First-principles data

crystal; method; remark; defect segregation energy, E_seg, from the TiN bulk to the boundary (negative for attraction) [eV]
diffusion of the pair of substitutional C and a vacancy on N sites along the Σ5 (210)[001] symmetric tilt grain boundary in rock-salt TiN; RPBE; not checked against measurements; -0.03